We ran PET-OMat-S (machine-learned potential) on tetragonal SnNi₂Rh [P4/mmm] and found that its average volume per atom is 13.9 Å3/atom. When Ca4WSnO8 [P4/mmm] is calculated with DFT (r2SCAN), the mass density is 5.225 g/cm3, the mean nearest-neighbour distance is 2.062 Å, the a is 3.930 Å, the lattice parameter c is 12.15 Å and the mean first-shell distance ⟨R⟩ for the Ca site is 2.200 Å. We ran RPA@r2SCAN on rhombohedral Pd₄Au [R3̄m] and found that its ΔEf is 0.00 eV atom⁻¹. When rhombohedral FeCdC₂O₆ [R3̄] (spins alternating (10-11) planes) is calculated with PBE0, the net magnetic moment μ is 0.00 Bohr magnetons per atom. We ran DFT (r2SCAN) on trigonal AlIn₃N₃As [P3m1] and found that its near-Fermi-level density of states (DOS, window half-width ≈ 0.2 eV) is 0.144 states/eV per atom. We ran MN12-L on WAu5 [P-62m] (+2.4% biaxial strain in the (0001) plane) and found that its optical reflectance for 589 nm light is 48.23 %, its index of refraction at 589 nm is 3.871, its optical constant k at λ = 589 nm is 2.487, its index of refraction at 193 nm is 1.278 and its optical constant k at λ = 193 nm is 2.010. We ran PET-OMAD-S (machine-learned potential) on orthorhombic Ta₃ZrGe₂ [Fmm2] and found that its ΔEf is -0.46 eV atom⁻¹. We ran DFT (r2SCAN) on tetragonal PtNi₃Ta₈ [I4₁22] and found that its mass density is 15.73 g/cm3, its mean nearest-neighbour distance is 2.560 Å, its a is 8.848 Å and its lattice parameter c is 9.812 Å. When Sn3CuNi2 [R-3c] is calculated with SevenNet-l3i5 (machine-learned potential), the average volume per atom is 17.9 Å3/atom. We ran hybrid DFT (HSE06) on vacancy-ordered double perovskite Rb2SeBr6 [Fm-3m] and found that its computed minimum vertical band gap is 2.917 eV, its directional harmonic mean hole mass ⟨1/mh*⟩⁻¹ is 1.860 m₀, its GH is 5.64 GPa, its E_Hill is 14.30 GPa, its c11 is 16.01 GPa and its c12 is 7.30 GPa. We ran DFT (PBEsol) on Ag4Tl4S6TeSe [P1] (+2.4% uniaxial strain along [001]) and found that its a is 7.174 Å, its lattice parameter b is 7.205 Å, its lattice parameter c is 8.622 Å, its mass density is 6.465 g/cm3, its mean nearest-neighbour distance is 2.536 Å and its distance from selenium to the closest atom in its first coordination shell is 2.627 Å. We ran DFT (LDA) on Ta4Ru [I4/m] and found that its near-Fermi-level density of states (DOS, window half-width ≈ 0.2 eV) is 0.641 states/eV per atom. When Fe2CoPt2Ni3 [Pmmm] (-0.75% uniaxial strain along [100]) is calculated with DFT (PBEsol), the a is 3.575 Å, the lattice parameter b is 3.673 Å, the lattice parameter c is 7.253 Å, the mass density is 12.85 g/cm3, the mean nearest-neighbour distance is 2.543 Å and the distance from platinum to the closest atom in its first coordination shell is 2.544 Å. When orthorhombic Cu₃SrO₄ [Cmmm] is calculated with hybrid DFT (HSE06) (remark: doubtful), the maximum spin magnetic moment on a single atom is 0.651 μ_B. When tetragonal In₂Cu₂Pt₂TiHf [I4̄] is calculated with MACE-MPA-0 (machine-learned potential), the ΔEf is -0.43 eV atom⁻¹. When Mn2Ni9Sb [P4/mmm] is calculated with SevenNet-0 (machine-learned potential), the lowest optical phonon frequency at Γ (imaginary shown as negative) is 74.35 cm^-1.